Simulation summary

PBEsol gives silver as a solute on the (111) face of Cu (copper) [Fm-3m, cubic] (unreconstructed vicinal (557), A-type steps, 12.4 Å terraces, Ag substituting for a surface-layer Cu atom at the step foot, one per 7.6 Å of step length) a vertical position with respect to the bulk-terminated step edge (positive upward) of -1.81 Å, a lateral position relative to the bulk-terminated step edge (lower-terrace side positive) of 1.55 Å and a shortest silver-copper distance of 2.54 Å.
PBEsol predicts that gold as a solute on the (111) face of Ni (nickel) [Fm-3m, cubic] (unreconstructed vicinal (557), A-type steps, 12.0 Å terraces, Au substituting for a surface-layer Ni atom at the step foot, one per 7.3 Å of step length) has a vertical position with respect to the bulk-terminated step edge (positive upward) of -1.63 Å, a lateral position relative to the bulk-terminated step edge (lower-terrace side positive) of 1.52 Å and a shortest gold-nickel distance of 2.46 Å.
PBEsol predicts that adsorbed H* on the (110) facet of Mo (molybdenum) [Im-3m, cubic] (step-site H bonded to 2 step-edge Mo plus 1 step-bottom Mo, non-reconstructed (5 4 -1) slab, steps ∥ [1-11], 11.5 Å terraces, 8.1 Å of step per adsorbate) has a vertical position with respect to the bulk-terminated step edge (positive upward) of -0.13 Å, a lateral position relative to the bulk-terminated step edge (lower-terrace side positive) of 1.27 Å and a shortest hydrogen-molybdenum distance of 1.91 Å.
PBEsol predicts that adsorbed H* on the (0001) facet of Ru (ruthenium) [P63/mmc, hexagonal] (unreconstructed vicinal (01-19) surface, close-packed A-type step (square microfacet), alternating A and B steps, average terrace width 10.5 Å, one H per 8.1 Å of step length, H at a step site bound to 2 step-edge Ru) has a vertical position with respect to the bulk-terminated step edge (positive upward) of 0.95 Å, a lateral position relative to the bulk-terminated step edge (lower-terrace side positive) of 0.55 Å and a shortest hydrogen-ruthenium distance of 1.80 Å.
PBEsol predicts that the solute Ag on the (111) surface of Pt [Fm-3m] (unreconstructed, with the B step (close-packed, with a triangular microfacet), on the vicinal (332) surface with terraces 12.8 Å wide, one Ag per 8.3 Å of step, with Ag in place of a step-edge Pt atom) has a vertical position with respect to the bulk-terminated step edge (positive upward) of 0.13 Å, a lateral position relative to the bulk-terminated step edge (lower-terrace side positive) of -0.09 Å and a shortest silver-platinum distance of 2.80 Å.